Calculated properties

a-InGaZnO4 (cooling rate 270 K/ps), Ga atom (bonded to 4 O at 1.82 to 1.89 Å) (the lower in coupling of 2 such), defect-free quenched configuration #8
functional: r2SCAN with semicore states
remark: such values missed their lab check; a learned potential made the glass
⁷¹Ga NMR quadrupolar coupling parameter C_Q: 13.3 MHz